{"compound": "pristine Ir(111)", "system": "In atom (in CH3In; bonded to C, and to 3 Ir of the surface) of reacted InMe3 (split into CH3In (on Ir) and 2 × CH3 (on Ir)), coverage 0.98 per nm²", "method": "r²SCAN+rVV10", "remark": "other products may be lower", "d_In-C [Å]": 2.14, "smallest r(In–Ir) to a substrate atom [Å]": 2.67, "longest In–Ir bond length to the surface [Å]": 2.74, "z − z(top heavy atom of the adsorbate-free surface) [Å]": 2.2}